DFT results

Compound, Symmetry, Case, Functional, Computed bandgap energy [eV]
CaAg2GeO4, I-42m, +2.4% uniaxial strain along [100], PBE0@PBE, 2.64